According to ωB97M-V without VV10//ωB97X-D3(BJ), gaseous ZnMe(NCO) (name: (isocyanato)(methyl)zinc) has a dipole moment of 4.04 D. According to ωB97M-V without VV10//ωB97X-D3(BJ), gaseous SiMe3(StBu) (name: (tert-butanethiolato)trimethylsilane) has a dipole moment of 1.58 D. At the scalar-relativistic r2SCAN level, the titanium–iron neutral-atom pair in isolation (lowest state found, positive when the dipole vector (− to +) points toward Fe) shows a dipole moment (1.1 Å apart) of -2.30 D, a dipole moment (1.2 Å apart) of -2.10 D, a dipole moment (1.3 Å apart) of -1.75 D, a dipole moment (1.4 Å apart) of -1.65 D and a dipole moment (1.5 Å apart) of -1.65 D. According to ωB97M-V without VV10//ωB97X-D3(BJ), gaseous AlMe(AsH3) (name: (arsine)(methyl)aluminium) has a dipole moment of 1.77 D. According to ωB97M-V without VV10//ωB97X-D3(BJ), gaseous MgBr(NH2) (name: amidobromomagnesium) has a dipole moment of 2.08 D. At the scalar-relativistic r2SCAN level, the zinc–lead neutral-atom pair in isolation (lowest state found, positive when the dipole vector (− to +) points toward Pb) shows a dipole moment (0.35 Å apart) of -0.50 D, a dipole moment (0.4 Å apart) of -2.99 D, a dipole moment (0.45 Å apart) of -4.88 D, a dipole moment (0.5 Å apart) of -4.74 D, a dipole moment (0.6 Å apart) of -3.42 D and a dipole moment (0.7 Å apart) of -2.38 D. At the PBE0-D3(BJ) level, gaseous CuCp(N2) shows a dipole moment of 1.09 D, a HOMO energy of -6.12 eV, a calculated HOMO-LUMO gap of 4.87 eV, a zero-point energy of 240.0 kJ/mol, a standard entropy at 298 K of 352 J/(mol K) and a harmonic wavenumber of the strongest infrared band of 2366 cm-1. At the rev-vdW-DF2 level, gaseous Ga(C5H10NOS)(Et)2 (C5H10NOS has SMILES CCN(CC)C(=O)[S-]) (from the crystal with space group P21/c, 4 formula units per primitive cell, hypothetical packing copied from the In analogue) shows a dipole moment of 3.08 D, a mean Ga-S bond length of 2.428 Å and a mean Ga-C bond length of 1.977 Å. At the ωB97M-V without VV10//ωB97X-D3(BJ) level, gaseous SiOBr2 (name: dibromooxosilicon) shows a dipole moment of 3.47 D. At the PBE0-D3(BJ) level, gaseous Ti(NHtBu)4 shows a dipole moment of 0.01 D, a HOMO energy of -6.06 eV, a calculated HOMO-LUMO gap of 5.20 eV, a zero-point energy of 1445.2 kJ/mol, a standard entropy at 298 K of 767 J/(mol K) and a harmonic wavenumber of the strongest infrared band of 1250 cm-1. At the ωB97X-D3(BJ) level, gaseous Mo(SiH3)Br3 shows a dipole moment of 0.41 D. According to PBE0-D3(BJ), gaseous CH3CH2I has a dipole moment of 2.06 D, a HOMO energy of -7.22 eV, a calculated HOMO-LUMO gap of 6.39 eV, a zero-point energy of 172.2 kJ/mol and a standard entropy at 298 K of 294 J/(mol K). At the PBE0-D3(BJ) level, gaseous VCl3(NHMe) shows a dipole moment of 3.79 D, a HOMO energy of -7.53 eV, a calculated HOMO-LUMO gap of 3.83 eV, a zero-point energy of 152.3 kJ/mol, a standard entropy at 298 K of 414 J/(mol K) and a harmonic wavenumber of the strongest infrared band of 526 cm-1. According to rev-vdW-DF2, gaseous C12H24Si3 (SMILES C[Si](C)(C)C#C[Si](C)(C)C#C[Si](C)(C)C) (from the crystal with space group Fdd2, 2 formula units per primitive cell) has a dipole moment of 0.26 D and a mean Si-C bond length of 1.863 Å. According to scalar-relativistic r2SCAN, the manganese–rhodium neutral-atom pair in isolation (lowest state found, positive when the dipole vector (− to +) points toward Rh) has a dipole moment (0.25 Å apart) of -0.46 D, a dipole moment (0.3 Å apart) of -0.04 D, a dipole moment (0.35 Å apart) of 0.17 D, a dipole moment (0.4 Å apart) of 0.95 D, a dipole moment (0.45 Å apart) of 1.02 D and a dipole moment (0.5 Å apart) of 1.69 D. According to scalar-relativistic r2SCAN, the zinc–silver neutral-atom pair in isolation (lowest state found, positive when the dipole vector (− to +) points toward Ag) has a dipole moment (0.3 Å apart) of -0.16 D, a dipole moment (0.35 Å apart) of -0.17 D, a dipole moment (0.4 Å apart) of 0.39 D, a dipole moment (0.45 Å apart) of 2.57 D, a dipole moment (0.5 Å apart) of -0.91 D and a dipole moment (0.6 Å apart) of -1.30 D.